CsRbAu₂Cl₂F₄ (No. 8) was studied in r2SCAN meta-GGA, where its average high-frequency dielectric constant equals 2.549 and its static refractive index n(0) averaged over directions equals 1.597.